First-principles data

At the r²SCAN+SOC level, the InAsF6(11-20) surface (space group R-3, rhombohedral) (11.4 Å film) shows an ionization potential of 7.88 eV. At the SCAN level, an isolated sheet of Tl2ReBr6 (space group C2/m, monoclinic) (1 layer) (remark: not the ground state) shows an electron affinity of 4.63 eV. At the mBEEF level, the RhNiCu4(110) surface (space group P4/mmm, tetragonal) (3.6 Å film) (remark: doubtful: it includes the strain energy of another functional's geometry) shows a surface energy of 1.66 J/m². At the DFT-HSE06 level, BaGdS2 (space group C2/m) shows a net magnetic moment of 1.80 μB per atom.